Calculated properties

With PBEsol, we obtain for AlCTaZr (P-6m2) a transverse speed of sound in a polycrystal of 3.607 km/s and an elastic Debye temperature of 478.6 K.